Simulation summary

- monoclinic Ga$_{7}$Ge$_{5}$ (Cm): PBEsol calculated band gap 0.00 eV
- Be2Br3I (Cm): revM11 calculated band gap 10.20 eV
- orthorhombic Nb$_{3}$V$_{2}$W$_{3}$ (Immm): optB86b-vdW calculated band gap 0.00 eV
- trigonal TiMo$_{2}$S$_{2}$Se$_{4}$ (P3m1), pressure: 0.5 GPa: SCAN calculated band gap 0.00 eV
- rhombohedral C$_{4}$Cl$_{3}$CoO$_{4}$Ge (R3): HSE06+D3(BJ) calculated band gap 4.64 eV
- monoclinic BaSn$_{2}$O$_{3}$ (C2/c): vdW-DF-C09 calculated band gap 1.10 eV
- hexagonal Ru$_{2}$Si (P6$_{3}$/mmc): LAK calculated band gap 0.00 eV
- monoclinic In$_{2}$AlN$_{3}$ (Cm): HSE06@PBE calculated band gap 1.56 eV
- HgSbAs (P3m1): LDA calculated band gap 0.00 eV
- monoclinic CuNCO (Cm), +2.4% uniaxial deformation along [010]: r2SCAN+rVV10 calculated band gap 2.52 eV
- tetragonal Au$_{2}$HgSiSe$_{4}$ (I$\bar{4}$2m): r2SCAN0 calculated band gap 0.88 eV
- ScPd (Cmmm): PBEsol (remark: doubtful: it relaxed to a cell whose proportions differ from the given one's by over 8%) calculated band gap 0.00 eV [measured: ScPd (CsCl type, Pm-3m): band gap = 0 eV (a metal, no gap)]